Relaxed structures from a DFT study of As on Se's site in free-standing monolayer GaSe

They can include metastable forms and reference structures, such as a clean host or a free molecule. Learned potentials proposed many of the starting structures, and made any amorphous part.

A slab (AsGa72Se71, charge +1), relaxed in HSE06:
144
Lattice="22.6561 0 0 -11.328 19.6207 0 0 0 21" pbc="T T F"
Se 7.559 2.179 8.109
Se 11.328 2.179 8.11
Se 15.098 2.179 8.11
Se 5.673 5.456 8.104
Se 9.443 5.451 8.108
Se 13.214 5.451 8.109
Se 16.983 5.456 8.105
Se -3.778 8.727 8.109
Se 0 8.726 8.115
Se 3.778 8.727 8.109
Se 7.554 8.722 8.108
Se 11.328 8.72 8.104
Se 15.102 8.722 8.109
Se -5.663 11.991 8.11
Se -1.888 11.99 8.116
Se 1.888 11.99 8.116
Se 5.663 11.991 8.11
Se 9.439 11.988 8.108
Se 13.217 11.988 8.108
Se 11.328 15.25 8.105
Se -7.547 15.256 8.109
Se -3.776 15.261 8.116
Se 0 15.261 8.113
Se 3.776 15.261 8.117
Se 7.547 15.256 8.11
Se -5.659 18.528 8.115
Se -1.888 18.531 8.116
Se 1.889 18.531 8.117
Se 5.659 18.528 8.116
Se 0.001 2.18 8.195
Se 3.796 2.177 8.161
Se 18.862 2.178 8.168
Se -1.895 5.468 8.167
Se 1.895 5.469 8.161
Se -9.428 18.515 8.164
Se 9.429 18.515 8.165
Ga 7.561 0.002 9.272
Ga 11.328 0.002 9.269
Ga 15.096 0.002 9.273
Ga 1.916 3.286 9.256
Ga 5.709 3.294 9.278
Ga 9.448 3.274 9.265
Ga 13.208 3.274 9.265
Ga 16.946 3.295 9.28
Ga 20.745 3.285 9.259
Ga 7.565 6.548 9.264
Ga 11.328 6.545 9.263
Ga 15.091 6.548 9.265
Ga 0.002 6.577 9.291
Ga 3.819 6.568 9.278
Ga 18.836 6.568 9.28
Ga -1.894 9.817 9.272
Ga 1.894 9.817 9.272
Ga 5.672 9.815 9.265
Ga 9.444 9.808 9.263
Ga 13.212 9.808 9.263
Ga 16.985 9.815 9.265
Ga -3.778 13.08 9.269
Ga 0 13.083 9.27
Ga 3.778 13.08 9.269
Ga 7.552 13.072 9.265
Ga 11.328 13.066 9.264
Ga 15.104 13.072 9.265
Ga -5.661 16.343 9.272
Ga -1.886 16.349 9.27
Ga 1.886 16.349 9.27
Ga 5.661 16.342 9.273
Ga 9.438 16.299 9.279
Ga 13.218 16.299 9.278
Ga -7.52 19.603 9.291
Ga 7.52 19.601 9.292
Ga 11.329 19.59 9.258
Ga 7.563 0.001 11.73
Ga 11.328 0.002 11.725
Ga 15.093 0.001 11.731
Ga 5.724 3.294 11.729
Ga 9.452 3.275 11.722
Ga 13.203 3.275 11.723
Ga 16.93 3.295 11.731
Ga 7.568 6.549 11.723
Ga 11.328 6.546 11.719
Ga 15.087 6.55 11.723
Ga 0.002 6.575 11.742
Ga 3.827 6.58 11.73
Ga 18.827 6.582 11.731
Ga -1.895 9.82 11.73
Ga 1.895 9.82 11.73
Ga 5.674 9.819 11.722
Ga 9.445 9.808 11.719
Ga 13.211 9.808 11.719
Ga 16.982 9.819 11.723
Ga -3.777 13.08 11.725
Ga 0 13.084 11.726
Ga 3.777 13.08 11.725
Ga 7.55 13.067 11.723
Ga 11.328 13.062 11.723
Ga 15.106 13.068 11.723
Ga -5.66 16.34 11.73
Ga -1.885 16.349 11.726
Ga 1.885 16.349 11.726
Ga 5.659 16.34 11.731
Ga 9.431 16.286 11.73
Ga 13.226 16.286 11.729
Ga -7.522 19.604 11.741
Ga 7.522 19.602 11.742
Ga 1.981 3.324 11.782
Ga 20.675 3.324 11.79
Ga 11.328 19.513 11.787
As 0.001 2.18 12.508
Se 3.834 2.183 12.871
Se 7.575 2.179 12.89
Se 11.328 2.181 12.88
Se 15.08 2.179 12.891
Se 18.82 2.182 12.871
Se -1.919 5.501 12.87
Se 1.919 5.499 12.871
Se 5.684 5.462 12.894
Se 9.446 5.453 12.877
Se 13.21 5.453 12.877
Se 16.971 5.462 12.896
Se -3.787 8.742 12.891
Se 0 8.738 12.895
Se 3.787 8.741 12.89
Se 7.557 8.724 12.877
Se 11.328 8.72 12.878
Se 15.099 8.725 12.877
Se -5.665 11.991 12.88
Se -1.888 11.994 12.881
Se 1.888 11.994 12.881
Se 5.664 11.99 12.88
Se 9.439 11.984 12.877
Se 13.217 11.984 12.877
Se -7.54 15.241 12.89
Se 7.54 15.24 12.891
Se 11.328 15.237 12.895
Se -3.773 15.259 12.881
Se 0 15.261 12.883
Se 3.773 15.258 12.881
Se -9.412 18.479 12.871
Se -5.649 18.522 12.894
Se -1.885 18.529 12.881
Se 1.884 18.529 12.881
Se 5.649 18.522 12.896
Se 9.413 18.479 12.872

A slab (AsGa72Se71, net moment 1 μB), relaxed in HSE06:
144
Lattice="22.6561 0 0 -11.328 19.6207 0 0 0 21" pbc="T T F"
Se 3.782 2.178 8.13
Se 7.555 2.179 8.111
Se 11.328 2.179 8.109
Se 15.101 2.179 8.11
Se 18.875 2.178 8.131
Se -1.889 5.456 8.131
Se 1.889 5.456 8.13
Se 5.665 5.451 8.113
Se 9.44 5.45 8.108
Se 13.216 5.45 8.107
Se 16.992 5.451 8.112
Se -3.776 8.724 8.11
Se 0 8.719 8.122
Se 3.776 8.724 8.111
Se 7.552 8.721 8.108
Se 11.328 8.72 8.106
Se 15.104 8.721 8.107
Se -5.663 11.991 8.109
Se -1.887 11.991 8.114
Se 1.888 11.991 8.114
Se 5.663 11.991 8.109
Se 9.44 11.99 8.107
Se 13.216 11.99 8.107
Se -7.549 15.259 8.11
Se -3.775 15.261 8.114
Se 0 15.261 8.113
Se 3.776 15.261 8.114
Se 7.549 15.259 8.11
Se 11.328 15.26 8.113
Se -9.435 18.527 8.131
Se -5.665 18.532 8.122
Se -1.888 18.53 8.114
Se 1.888 18.53 8.114
Se 5.665 18.532 8.122
Se 9.436 18.527 8.13
Se 0 2.18 8.2
Ga 7.555 0.001 9.269
Ga 11.328 0.001 9.265
Ga 15.102 0.001 9.268
Ga 1.914 3.285 9.298
Ga 5.676 3.273 9.271
Ga 9.442 3.271 9.262
Ga 13.214 3.271 9.261
Ga 16.98 3.273 9.27
Ga 20.744 3.284 9.299
Ga 0 6.544 9.285
Ga 3.784 6.549 9.271
Ga 7.555 6.542 9.262
Ga 11.328 6.541 9.26
Ga 15.102 6.542 9.262
Ga 18.872 6.549 9.27
Ga -5.666 9.812 9.261
Ga -1.89 9.812 9.269
Ga 1.89 9.812 9.269
Ga 5.666 9.812 9.262
Ga 9.441 9.81 9.26
Ga 13.216 9.81 9.26
Ga -7.552 13.078 9.262
Ga -3.777 13.08 9.265
Ga 0 13.081 9.267
Ga 3.777 13.08 9.265
Ga 7.552 13.078 9.262
Ga 11.328 13.078 9.262
Ga -5.664 16.348 9.269
Ga 5.664 16.348 9.268
Ga 9.437 16.339 9.27
Ga 13.22 16.339 9.27
Ga -1.887 16.35 9.267
Ga 1.888 16.35 9.267
Ga -7.548 19.619 9.285
Ga 7.549 19.619 9.284
Ga 11.328 19.592 9.299
Ga 3.779 -0.002 11.742
Ga 7.557 0.001 11.725
Ga 11.328 0 11.722
Ga 15.099 0.001 11.725
Ga 5.69 3.273 11.726
Ga 9.447 3.271 11.718
Ga 13.21 3.271 11.717
Ga 16.966 3.273 11.725
Ga 0 6.544 11.741
Ga 7.557 6.543 11.718
Ga 11.328 6.542 11.716
Ga 15.099 6.543 11.718
Ga 3.792 6.561 11.726
Ga 18.864 6.561 11.725
Ga -5.668 9.815 11.718
Ga -1.891 9.815 11.725
Ga 1.891 9.815 11.725
Ga 5.668 9.815 11.718
Ga 9.441 9.81 11.716
Ga 13.215 9.81 11.716
Ga -7.55 13.074 11.718
Ga -3.776 13.08 11.722
Ga 0 13.082 11.723
Ga 3.776 13.08 11.722
Ga 7.55 13.075 11.718
Ga 11.328 13.075 11.718
Ga -5.662 16.346 11.725
Ga 5.662 16.346 11.725
Ga 9.43 16.327 11.725
Ga 13.226 16.326 11.725
Ga -1.887 16.35 11.723
Ga 1.887 16.35 11.723
Ga 7.549 19.619 11.741
Ga 1.941 3.301 11.779
Ga 20.715 3.301 11.78
Ga 11.328 19.56 11.78
As 0 2.18 12.689
Se 3.824 2.181 12.894
Se 7.571 2.18 12.88
Se 11.328 2.181 12.873
Se 15.085 2.18 12.879
Se 18.831 2.18 12.893
Se -1.913 5.492 12.894
Se 1.913 5.492 12.894
Se 5.674 5.456 12.876
Se 9.443 5.452 12.871
Se 13.213 5.452 12.87
Se 16.982 5.456 12.876
Se -3.785 8.737 12.88
Se 0 8.731 12.88
Se 3.786 8.737 12.88
Se 7.555 8.723 12.871
Se 11.328 8.72 12.869
Se 15.101 8.723 12.87
Se -5.664 11.99 12.873
Se -1.888 11.994 12.876
Se 1.888 11.994 12.876
Se 5.665 11.99 12.873
Se 9.44 11.987 12.87
Se 13.217 11.987 12.87
Se -7.543 15.244 12.88
Se 7.543 15.244 12.88
Se 11.328 15.249 12.876
Se -3.773 15.259 12.877
Se 0 15.261 12.876
Se 3.773 15.259 12.876
Se -9.416 18.488 12.894
Se -5.655 18.525 12.88
Se -1.885 18.529 12.876
Se 1.885 18.529 12.876
Se 5.655 18.525 12.88
Se 9.416 18.489 12.893

A slab (AsGa72Se71, net moment 1 μB), relaxed in HSE06:
144
Lattice="22.6561 0 0 -11.328 19.6207 0 0 0 21" pbc="T T F"
Se 3.78 2.178 8.134
Se 7.553 2.179 8.111
Se 11.328 2.179 8.106
Se 15.103 2.179 8.111
Se 18.876 2.178 8.135
Se 5.663 5.449 8.114
Se 9.44 5.45 8.106
Se 13.217 5.45 8.106
Se 16.993 5.449 8.114
Se -1.888 5.455 8.135
Se 1.888 5.455 8.134
Se -3.775 8.722 8.111
Se 0 8.717 8.122
Se 3.776 8.722 8.111
Se 7.552 8.72 8.106
Se 11.328 8.72 8.102
Se 15.105 8.72 8.106
Se -5.663 11.991 8.106
Se -1.887 11.989 8.112
Se 1.888 11.989 8.112
Se 5.663 11.991 8.106
Se 9.44 11.991 8.106
Se 13.216 11.991 8.106
Se -7.551 15.26 8.111
Se -3.777 15.262 8.112
Se 0 15.261 8.11
Se 3.777 15.262 8.112
Se 7.551 15.26 8.111
Se 11.328 15.262 8.114
Se -9.436 18.529 8.135
Se -5.667 18.533 8.122
Se -1.889 18.531 8.112
Se 1.889 18.531 8.112
Se 5.667 18.533 8.122
Se 9.437 18.529 8.134
Se 0 2.18 8.205
Ga 3.778 -0.001 9.288
Ga 7.553 0.001 9.268
Ga 11.328 0.001 9.262
Ga 15.103 0.001 9.268
Ga 18.878 -0.001 9.288
Ga 1.913 3.285 9.305
Ga 5.674 3.273 9.274
Ga 9.442 3.27 9.26
Ga 13.214 3.27 9.26
Ga 16.982 3.273 9.274
Ga 20.744 3.284 9.306
Ga 0 6.543 9.288
Ga 3.783 6.547 9.274
Ga 7.553 6.541 9.261
Ga 11.328 6.541 9.256
Ga 15.103 6.541 9.261
Ga 18.873 6.547 9.274
Ga -5.665 9.812 9.26
Ga -1.89 9.811 9.268
Ga 1.89 9.811 9.268
Ga 5.666 9.812 9.26
Ga 9.441 9.81 9.256
Ga 13.215 9.81 9.256
Ga -7.551 13.079 9.26
Ga -3.776 13.08 9.262
Ga 0 13.081 9.264
Ga 3.777 13.08 9.262
Ga 7.551 13.078 9.26
Ga 11.328 13.079 9.261
Ga -5.664 16.349 9.268
Ga 5.665 16.349 9.269
Ga 9.438 16.341 9.274
Ga 13.219 16.341 9.274
Ga -1.887 16.35 9.264
Ga 1.888 16.35 9.264
Ga 11.328 19.593 9.306
Ga 7.557 0.001 11.725
Ga 11.328 0.001 11.719
Ga 15.099 0.001 11.725
Ga 5.689 3.273 11.729
Ga 9.447 3.271 11.716
Ga 13.209 3.271 11.716
Ga 16.968 3.273 11.729
Ga 0 6.545 11.744
Ga 7.557 6.543 11.717
Ga 11.328 6.543 11.712
Ga 15.099 6.543 11.717
Ga 3.791 6.56 11.729
Ga 18.865 6.56 11.729
Ga -5.668 9.816 11.716
Ga -1.891 9.815 11.725
Ga 1.891 9.815 11.725
Ga 5.669 9.816 11.716
Ga 9.442 9.809 11.712
Ga 13.214 9.809 11.712
Ga -7.549 13.074 11.716
Ga -3.776 13.08 11.718
Ga 0 13.083 11.719
Ga 3.777 13.08 11.719
Ga 7.55 13.074 11.716
Ga 11.328 13.075 11.717
Ga -5.662 16.346 11.725
Ga -1.886 16.35 11.719
Ga 1.886 16.35 11.72
Ga 5.662 16.346 11.725
Ga 9.431 16.328 11.729
Ga 13.226 16.327 11.729
Ga -7.547 19.619 11.745
Ga 7.548 19.618 11.744
Ga 1.937 3.298 11.785
Ga 20.719 3.299 11.786
Ga 11.328 19.564 11.786
As 0 2.18 12.705
Se 3.824 2.18 12.898
Se 7.572 2.18 12.879
Se 11.328 2.18 12.872
Se 15.084 2.18 12.879
Se 18.832 2.18 12.898
Se -1.912 5.492 12.898
Se 1.912 5.492 12.898
Se 5.675 5.457 12.878
Se 9.444 5.452 12.868
Se 13.212 5.452 12.868
Se 16.981 5.457 12.878
Se -3.786 8.738 12.879
Se 0 8.732 12.881
Se 3.786 8.737 12.878
Se 7.556 8.723 12.868
Se 11.328 8.72 12.867
Se 15.101 8.723 12.868
Se -5.664 11.99 12.872
Se -1.888 11.995 12.874
Se 1.888 11.995 12.874
Se 5.664 11.99 12.872
Se 9.44 11.986 12.868
Se 13.217 11.986 12.868
Se -7.542 15.243 12.879
Se 7.542 15.243 12.879
Se 11.328 15.248 12.878
Se -3.772 15.258 12.874
Se 0 15.261 12.874
Se 3.772 15.258 12.874
Se -9.416 18.489 12.898
Se -5.653 18.525 12.881
Se -1.884 18.529 12.874
Se 1.884 18.529 12.874
Se 5.654 18.525 12.882
Se 9.416 18.489 12.898

A slab (AsGa72Se71, charge -1), relaxed in HSE06:
144
Lattice="22.6561 0 0 -11.328 19.6207 0 0 0 21" pbc="T T F"
Se 3.756 2.182 8.021
Se 7.545 2.179 7.984
Se 11.328 2.18 7.974
Se 15.111 2.18 7.984
Se 18.9 2.182 8.021
Se -1.88 5.432 8.021
Se 1.88 5.432 8.021
Se 5.655 5.445 7.987
Se 9.437 5.449 7.977
Se 13.22 5.449 7.977
Se 17.001 5.445 7.988
Se -3.772 8.715 7.985
Se 0 8.709 7.994
Se 3.772 8.715 7.984
Se 7.549 8.718 7.977
Se 11.328 8.72 7.974
Se 15.107 8.718 7.977
Se -5.664 11.991 7.975
Se -1.888 11.987 7.979
Se 1.888 11.987 7.979
Se 5.664 11.991 7.975
Se 9.441 11.994 7.977
Se 13.215 11.994 7.978
Se -7.555 15.267 7.985
Se -3.779 15.263 7.979
Se 0 15.261 7.976
Se 3.779 15.263 7.978
Se 7.555 15.267 7.985
Se 11.328 15.271 7.988
Se -9.451 18.547 8.021
Se -5.674 18.537 7.994
Se -1.891 18.532 7.978
Se 1.891 18.532 7.978
Se 5.675 18.537 7.994
Se 9.452 18.547 8.021
Se 0 2.18 8.053
Ga 7.545 0.001 9.137
Ga 11.328 0 9.126
Ga 15.111 0.001 9.137
Ga 5.649 3.263 9.149
Ga 9.435 3.266 9.128
Ga 13.221 3.266 9.128
Ga 17.007 3.264 9.15
Ga -3.763 6.531 9.15
Ga 3.763 6.531 9.149
Ga 7.542 6.534 9.13
Ga 11.328 6.537 9.125
Ga 15.114 6.534 9.131
Ga -5.658 9.809 9.129
Ga -1.885 9.804 9.137
Ga 1.885 9.804 9.137
Ga 5.658 9.809 9.128
Ga 9.438 9.812 9.125
Ga 13.218 9.812 9.125
Ga -7.551 13.087 9.129
Ga -3.776 13.081 9.127
Ga 0 13.079 9.127
Ga 3.776 13.081 9.127
Ga 7.551 13.087 9.128
Ga 11.328 13.092 9.131
Ga -9.442 16.367 9.15
Ga -5.668 16.357 9.137
Ga -1.89 16.352 9.127
Ga 1.89 16.352 9.127
Ga 5.668 16.357 9.137
Ga 9.442 16.367 9.15
Ga 3.765 0.006 9.174
Ga 18.891 0.006 9.174
Ga 0 6.528 9.174
Ga 0 0.011 9.253
Ga -1.879 3.265 9.253
Ga 1.879 3.265 9.253
Ga 3.766 0.006 11.633
Ga 7.549 -0.001 11.593
Ga 11.328 -0.001 11.582
Ga 15.107 -0.001 11.593
Ga 18.891 0.006 11.633
Ga 5.65 3.259 11.603
Ga 9.438 3.265 11.583
Ga 13.218 3.266 11.583
Ga 17.007 3.259 11.604
Ga -3.759 6.533 11.604
Ga 0 6.529 11.633
Ga 3.759 6.533 11.603
Ga 7.543 6.535 11.586
Ga 11.328 6.538 11.58
Ga 15.114 6.535 11.587
Ga -5.659 9.811 11.584
Ga -1.886 9.808 11.594
Ga 1.886 9.808 11.594
Ga 5.659 9.811 11.584
Ga 9.438 9.811 11.58
Ga 13.218 9.812 11.581
Ga -7.549 13.084 11.584
Ga -3.775 13.081 11.583
Ga 0 13.081 11.583
Ga 3.775 13.081 11.583
Ga 7.549 13.084 11.584
Ga 11.328 13.092 11.587
Ga -9.438 16.369 11.604
Ga -5.665 16.353 11.594
Ga -1.888 16.351 11.583
Ga 1.888 16.351 11.583
Ga 5.665 16.353 11.594
Ga 9.438 16.369 11.604
Ga 0 0.138 11.721
Ga -1.769 3.201 11.721
Ga 1.769 3.201 11.721
Se 7.565 2.179 12.742
Se 11.328 2.179 12.734
Se 15.091 2.179 12.742
Se 5.667 5.452 12.745
Se 9.441 5.45 12.732
Se 13.215 5.45 12.732
Se 16.989 5.452 12.746
Se -3.782 8.732 12.743
Se 3.782 8.732 12.742
Se 7.553 8.721 12.732
Se 11.328 8.72 12.73
Se 15.103 8.721 12.732
Se -5.663 11.991 12.735
Se -1.888 11.997 12.737
Se 1.888 11.997 12.737
Se 5.663 11.991 12.735
Se 9.439 11.989 12.732
Se 13.217 11.989 12.733
Se -7.545 15.25 12.743
Se -3.771 15.258 12.737
Se 0 15.261 12.734
Se 3.771 15.258 12.737
Se 7.545 15.25 12.743
Se 11.328 15.257 12.746
Se -1.883 18.528 12.736
Se 1.883 18.528 12.736
Se 3.803 2.18 12.774
Se 18.853 2.18 12.774
Se -1.901 5.474 12.774
Se 1.901 5.474 12.774
Se 0 8.738 12.754
Se -9.426 18.508 12.774
Se -5.649 18.522 12.753
Se 5.649 18.522 12.753
Se 9.426 18.508 12.775
As 0 2.18 13.026

A slab (AsGa72Se71, charge +1), relaxed in rev-vdW-DF2:
144
Lattice="22.7553 0 0 -11.3777 19.7067 0 0 0 21" pbc="T T F"
Se 3.814 2.187 8.142
Se 7.592 2.187 8.081
Se 11.378 2.189 8.084
Se 15.164 2.187 8.08
Se 18.943 2.187 8.149
Se -1.904 5.493 8.149
Se 1.904 5.494 8.143
Se 5.698 5.479 8.077
Se 9.484 5.475 8.081
Se 13.272 5.475 8.081
Se 17.058 5.479 8.077
Se -3.794 8.766 8.081
Se 0 8.765 8.088
Se 3.794 8.765 8.081
Se 7.587 8.76 8.081
Se 11.378 8.759 8.075
Se 15.169 8.76 8.081
Se -5.688 12.043 8.084
Se -1.896 12.042 8.089
Se 1.896 12.042 8.089
Se 5.688 12.044 8.084
Se 9.481 12.041 8.081
Se 13.274 12.041 8.081
Se -7.58 15.322 8.08
Se -3.793 15.328 8.089
Se 0 15.328 8.085
Se 3.793 15.328 8.089
Se 7.58 15.323 8.081
Se 11.378 15.317 8.077
Se -9.468 18.595 8.146
Se -5.683 18.609 8.088
Se -1.897 18.612 8.089
Se 1.897 18.612 8.089
Se 5.683 18.609 8.088
Se 9.469 18.595 8.146
Se 0.001 2.189 8.22
Ga 7.593 0.002 9.271
Ga 11.378 0.001 9.267
Ga 15.162 0.003 9.272
Ga 1.938 3.308 9.286
Ga 5.736 3.309 9.279
Ga 9.488 3.289 9.263
Ga 13.267 3.289 9.263
Ga 17.017 3.31 9.28
Ga 20.823 3.306 9.287
Ga 0.002 6.608 9.296
Ga 3.838 6.598 9.28
Ga 7.597 6.576 9.263
Ga 11.378 6.574 9.261
Ga 15.159 6.576 9.263
Ga 18.916 6.599 9.28
Ga -1.902 9.859 9.272
Ga 1.903 9.859 9.271
Ga 5.696 9.857 9.263
Ga 9.486 9.851 9.261
Ga 13.27 9.851 9.261
Ga 17.06 9.857 9.263
Ga -3.793 13.137 9.267
Ga 0 13.141 9.268
Ga 3.794 13.137 9.267
Ga 7.585 13.13 9.263
Ga 11.378 13.124 9.263
Ga 15.17 13.13 9.263
Ga -5.687 16.414 9.271
Ga -1.894 16.421 9.268
Ga 1.894 16.421 9.269
Ga 5.687 16.414 9.271
Ga 9.479 16.367 9.28
Ga 13.277 16.368 9.279
Ga -7.551 19.688 9.295
Ga 7.551 19.686 9.296
Ga 11.378 19.661 9.287
Ga 7.596 0.002 11.731
Ga 11.378 0.001 11.725
Ga 15.16 0.002 11.731
Ga 5.748 3.308 11.732
Ga 9.492 3.289 11.722
Ga 13.263 3.289 11.723
Ga 17.005 3.309 11.733
Ga 0.002 6.604 11.75
Ga 3.843 6.608 11.732
Ga 7.599 6.577 11.723
Ga 11.377 6.575 11.719
Ga 15.156 6.577 11.724
Ga 18.911 6.61 11.733
Ga -1.903 9.861 11.731
Ga 1.903 9.862 11.731
Ga 5.698 9.86 11.722
Ga 9.486 9.85 11.719
Ga 13.269 9.851 11.719
Ga 17.057 9.861 11.723
Ga -3.793 13.138 11.725
Ga 0 13.142 11.726
Ga 3.793 13.137 11.725
Ga 7.584 13.126 11.722
Ga 11.378 13.121 11.723
Ga 15.172 13.126 11.722
Ga -5.685 16.412 11.731
Ga -1.893 16.42 11.726
Ga 1.893 16.42 11.726
Ga 5.685 16.412 11.731
Ga 9.472 16.358 11.732
Ga 13.283 16.358 11.732
Ga -7.554 19.691 11.749
Ga 7.555 19.688 11.75
Ga 1.964 3.323 11.805
Ga 20.793 3.323 11.81
Ga 11.379 19.63 11.808
As 0 2.19 12.631
Se 3.855 2.192 12.9
Se 7.609 2.189 12.917
Se 11.377 2.19 12.903
Se 15.145 2.189 12.918
Se 18.899 2.192 12.898
Se -1.93 5.529 12.897
Se 1.93 5.527 12.9
Se 5.709 5.486 12.923
Se 9.487 5.477 12.902
Se 13.268 5.477 12.902
Se 17.045 5.486 12.924
Se -3.804 8.781 12.919
Se 0 8.779 12.924
Se 3.804 8.78 12.917
Se 7.59 8.762 12.902
Se 11.378 8.759 12.904
Se 15.165 8.763 12.902
Se -5.69 12.043 12.903
Se -1.896 12.047 12.907
Se 1.897 12.047 12.907
Se 5.689 12.042 12.903
Se 9.48 12.036 12.902
Se 13.275 12.037 12.902
Se -7.572 15.307 12.918
Se -3.789 15.325 12.907
Se 0 15.328 12.91
Se 3.789 15.325 12.907
Se 7.572 15.306 12.918
Se 11.378 15.304 12.923
Se -9.451 18.556 12.899
Se -5.671 18.602 12.924
Se -1.893 18.61 12.907
Se 1.893 18.61 12.907
Se 5.671 18.601 12.925
Se 9.452 18.556 12.899

A slab (AsGa72Se71, net moment 1 μB), relaxed in rev-vdW-DF2:
144
Lattice="22.7553 0 0 -11.3777 19.7067 0 0 0 21" pbc="T T F"
Se 3.796 2.189 8.124
Se 7.587 2.188 8.086
Se 11.377 2.188 8.082
Se 15.168 2.188 8.084
Se 18.96 2.189 8.126
Se -1.897 5.477 8.126
Se 1.897 5.478 8.125
Se 5.689 5.474 8.087
Se 9.481 5.474 8.081
Se 13.274 5.474 8.081
Se 17.066 5.474 8.085
Se -3.792 8.761 8.085
Se 0 8.756 8.097
Se 3.792 8.761 8.086
Se 7.585 8.759 8.081
Se 11.378 8.759 8.077
Se 15.17 8.759 8.081
Se -5.688 12.044 8.082
Se -1.896 12.042 8.088
Se 1.896 12.042 8.088
Se 5.688 12.044 8.081
Se 9.481 12.043 8.081
Se 13.274 12.043 8.081
Se -7.583 15.327 8.086
Se -3.793 15.329 8.088
Se 0 15.327 8.085
Se 3.793 15.328 8.087
Se 7.583 15.327 8.085
Se 11.378 15.327 8.086
Se -9.479 18.61 8.126
Se -5.691 18.613 8.097
Se -1.898 18.612 8.088
Se 1.897 18.612 8.088
Se 5.691 18.613 8.095
Se 9.48 18.61 8.125
Se 0.001 2.19 8.214
Ga 7.587 0.001 9.271
Ga 11.378 0.001 9.264
Ga 15.168 0.001 9.27
Ga 1.926 3.301 9.332
Ga 5.705 3.291 9.278
Ga 9.484 3.285 9.262
Ga 13.271 3.285 9.261
Ga 17.05 3.291 9.276
Ga 20.832 3.301 9.332
Ga 0.001 6.579 9.297
Ga 3.806 6.58 9.278
Ga 7.587 6.57 9.263
Ga 11.377 6.57 9.258
Ga 15.168 6.57 9.262
Ga 18.949 6.58 9.277
Ga -5.69 9.855 9.261
Ga -1.898 9.854 9.271
Ga 1.898 9.854 9.271
Ga 5.691 9.855 9.261
Ga 9.483 9.853 9.258
Ga 13.273 9.853 9.258
Ga -7.584 13.135 9.261
Ga -3.793 13.138 9.264
Ga 0 13.139 9.266
Ga 3.793 13.137 9.264
Ga 7.584 13.135 9.261
Ga 11.378 13.135 9.262
Ga -5.689 16.42 9.271
Ga -1.895 16.422 9.266
Ga 1.896 16.422 9.266
Ga 5.689 16.42 9.27
Ga 9.479 16.405 9.277
Ga 13.277 16.405 9.277
Ga -7.576 19.702 9.297
Ga 7.576 19.701 9.295
Ga 11.378 19.674 9.332
Ga 7.59 0.001 11.729
Ga 11.378 0 11.722
Ga 15.165 0.001 11.728
Ga 5.714 3.29 11.733
Ga 9.488 3.285 11.72
Ga 13.267 3.285 11.719
Ga 17.04 3.29 11.731
Ga 3.81 6.588 11.732
Ga 7.59 6.571 11.721
Ga 11.378 6.571 11.716
Ga 15.166 6.571 11.72
Ga 18.944 6.588 11.732
Ga -5.693 9.859 11.719
Ga -1.899 9.857 11.729
Ga 1.899 9.857 11.729
Ga 5.693 9.859 11.719
Ga 9.483 9.852 11.716
Ga 13.272 9.852 11.716
Ga -7.583 13.132 11.719
Ga -3.793 13.138 11.722
Ga 0 13.14 11.724
Ga 3.793 13.138 11.722
Ga 7.582 13.132 11.719
Ga 11.378 13.133 11.721
Ga -5.687 16.418 11.729
Ga -1.895 16.421 11.724
Ga 1.895 16.421 11.723
Ga 5.687 16.418 11.728
Ga 9.473 16.397 11.732
Ga 13.282 16.397 11.732
Ga 1.901 3.287 11.821
Ga 20.855 3.287 11.823
Ga 0.001 6.578 11.754
Ga -7.577 19.703 11.754
Ga 7.577 19.701 11.753
Ga 11.378 19.701 11.823
As 0 2.19 12.856
Se 3.843 2.191 12.923
Se 7.605 2.19 12.909
Se 11.378 2.19 12.9
Se 15.15 2.19 12.908
Se 18.912 2.19 12.919
Se -1.923 5.518 12.92
Se 1.922 5.517 12.922
Se 5.701 5.481 12.91
Se 9.485 5.476 12.897
Se 13.27 5.476 12.896
Se 17.055 5.481 12.91
Se -3.803 8.776 12.909
Se 0 8.775 12.915
Se 3.803 8.776 12.909
Se 7.588 8.761 12.897
Se 11.378 8.758 12.896
Se 15.167 8.761 12.897
Se -5.689 12.043 12.901
Se -1.897 12.048 12.903
Se 1.897 12.048 12.903
Se 5.689 12.043 12.9
Se 9.481 12.039 12.897
Se 13.275 12.039 12.897
Se -7.575 15.31 12.909
Se -3.789 15.325 12.904
Se 0 15.327 12.904
Se 3.789 15.325 12.903
Se 7.575 15.31 12.908
Se 11.378 15.314 12.91
Se -9.456 18.567 12.921
Se -5.675 18.604 12.915
Se -1.892 18.61 12.904
Se 1.892 18.61 12.903
Se 5.674 18.604 12.914
Se 9.457 18.568 12.92
